DFT results

| Crystal | Space group | Case | Functional | Result |
|---|---|---|---|---|
| Fe3Co4In | No. 229 | double counting: fixed, bands: pbesol, kelvin: 600 | PBEsol+DMFT at 600 K with a fixed double counting, paramagnetic | paramagnet's gap by DMFT 0.0 eV; paramagnet's largest lasting local moment along one axis by DMFT 2.50 μB; largest instantaneous local moment along one axis by DMFT 2.73 μB |
| (20-21) Nb3Mn3ZnGeSi surface | No. 174 | - | r2SCAN meta-GGA | surface energy 2.06 J/m2 |
| SrAs2O6 | P63/mcm | - | r²SCAN+rVV10 | energy of formation -2.00 eV/atom |
| LuMn2Al4 | No. 139 | - | r2SCAN meta-GGA | energy of formation -0.34 eV/atom |
| NbBi2Sb | Pccm | - | r²SCAN+rVV10 | volume 26.6 Å³/atom |
| Mn3P2 | No. 137 | - | r²SCAN+rVV10 | energy of formation -0.51 eV/atom |
| Ni2ZrO4 | No. 123 | - | r²SCAN+U | largest atomic moment 1.64 μB; magnetisation 0.00 T; lead of parallel spins over the best other order -129 meV per magnetic atom |
| Mn2Fe2O5 | P3m1 | - | derived from the RPA on the spins' coupling (on r²SCAN+U's orbitals) | lead of the best antiparallel order over parallel spins by the RPA 259 meV per magnetic atom |